{"formula": "borosilicate glass (Si30B8O72 model, Si:B = 15:4)", "case": "reaction B-O + HF → B-F + H-O of one molecule with one B-O bond, after reaction at one typical site with bond length 1.36 Å, attacked B bound to 3 O, leaving O bound to 1 B and 1 Si with a bond angle of 145°", "xc": "r2SCAN+rVV10", "remark": "the glass is a bond-switching model; the attacked bond doesn't fully break", "QTAIM charge of the attacked B center [e]": 2.46, "Bader charge of the leaving oxygen [e]": -1.46, "Bader charge q of the F from the incoming molecule [e]": -0.86, "net atomic charge of the transferred H from Bader analysis [e]": 0.67}
{"formula": "HfZrO4", "sg": "Pc", "case": "Ga migration by the interstitial mechanism, an ordered alloy, path: the lowest for long-range travel along one line, charge +1", "xc": "r2SCAN meta-GGA", "remark": "not checked against measurements", "diffusion barrier [eV]": 1.66}
{"formula": "Na atom inserted into amorphous Y2Si2O7", "case": "EF = Eg/2 above the VBM", "xc": "r2SCAN meta-GGA", "remark": "not checked against measurements; a learned potential made the glass", "most stable charge state [e]": 1}
{"formula": "MoO2(NH2)Cl* → MoO2(NH2)* + Cl* on the Mo/N-terminated β-Mo2N(001) surface", "xc": "r2SCAN+rVV10//rev-vdW-DF2", "remark": "this method puts whole depositions too far uphill", "reaction energy relative to isolated adsorbed species, without coadsorbate interactions [eV]": 0.54}